First-principles data

Crystal; Symmetry; System; Functional; Largest lasting magnetic moment of any d shell in the paramagnetic regime [Bohr magnetons]; Maximum short-time (τ = 0) d-shell moment [Bohr magnetons]; Effective mass enhancement
WMnMoAl; F-43m; on the lattice of WMnFeAl; PBEsol+DMFT; 0.711; 2.050; 1.479